{"formula": "low-density amorphous InGaZnO4 (4.75 g/cm³)", "case": "Ga atom (neighbours O at 1.81, 1.83, 1.86 and 1.94 Å; nearest metal Zn at 2.90 Å; 2.38 Å from the defect) at interstitial H (charge +1; as a hydroxyl; nearest metals Ga at 2.4 Å, Ga at 2.6 Å, Zn at 2.7 Å, Zn at 2.9 Å and In at 3.2 Å)", "xc": "HSE06 ΔSCF on r2SCAN geometries", "remark": "not checked against measurements; a learned potential made the glass; without the cell's charged background, about 0.2 eV higher per unit of positive charge", "Ga 2p core-level binding energy shift relative to the Ga average in the defect-free film [eV]": 0.40}